| compound | space group | method | remark | formation energy [eV/atom] |
|---|---|---|---|---|
| MgB2S4 | I4/m | r²SCAN | - | -0.8 |
| Ag2IrBr6 | R-3 | r2SCAN+D3(BJ)-ATM | doubtful: it includes the strain energy of another functional's geometry | -0.6 |